* BaSbO$_2$Cl (space group Cmcm), antisite Ba on the Sb sublattice, under the most favorable growth conditions for the defect: r2SCAN with HSE06 band edges (remark: further charges may be stable) E$_{form}$ at the VBM (q = 0) 1.61 eV, E$_{form}$ at the VBM (q = -1) 2.92 eV
* CuScSb$_2$S$_5$ (space group Cmc2$_1$), substitutional Gd on the Sb site, Wyckoff site 4a, (x, y, z) = (0, 0.35, 0.78), atomic chemical potentials minimizing the defect formation energy: r2SCAN+rVV10 with HSE06 band edges E$_{form}$ at the VBM (q = 0) 0.26 eV, E$_{form}$ at the VBM (q = -1) 2.10 eV, E$_{form}$ at the VBM (q = -2) 3.48 eV
* Ga$_4$Sb$_3$As (space group P$\bar{4}$3m), substitutional Mn on the Ga site, under the most favorable growth conditions for the defect: r2SCAN+rVV10 with HSE06 band edges (remark: further charges may be stable) E$_{form}$ at the VBM (q = -1) 1.06 eV
* InAl$_3$As$_4$ (space group P$\bar{4}$3m), vacant In site, under the most favorable growth conditions for the defect: r2SCAN with HSE06 band edges E$_{form}$ at the VBM (q = -1) 3.87 eV, E$_{form}$ at the VBM (q = -2) 4.89 eV, E$_{form}$ at the VBM (q = -3) 6.25 eV